Calculated properties

GGA-PBEsol run on C6MoTa2Zr3 (P3m1) finished: volume per atom = 11.6 A^3/atom
PET-OMat-S (machine-learned potential) run on Co5CuSn6 (P-3m1) finished: lowest zone-center optical phonon frequency (negative if imaginary) = 56.09 1/cm
HSEsol run on CdO2Zn (P3m1) finished: calculated Eg = 1.37 eV
GGA-PBE run on As4GeSiSn (P2), biaxially strained by -1.5% in the (001) plane finished: strain energy Es = 2.933 meV/atom, mean in-plane stress σ∥ (positive = tensile) = -1.278 GPa